## bare m-ZrO2(001) + 16.8 HF(ads)/nm² in a rearranged geometry, 1.07 nm² cell
r²SCAN+rVV10 results
remark: a rebuilt layer, which a real surface needn't reach
mean QTAIM charge of added fluorine bonded to 2 neighbouring Zr, with at least one such neighbour more than 0.6 Å above it: -0.77 e
mean F–Zr bond distance for added F coordinated to 2 Zr and lying more than 0.6 Å below at least one of them: 2.181 Å